First-principles data

crystal, symmetry, case, method, density of states within about 0.2 eV of the Fermi energy [states/eV per atom]
Hf₂Rh, "I4/mcm, tetragonal", -, DFT-LDA, 1.220
ZrCuSn, "P6₃mc, hexagonal", +0.5% biaxial strain in the (0001) plane, DFT-LDA, 0.389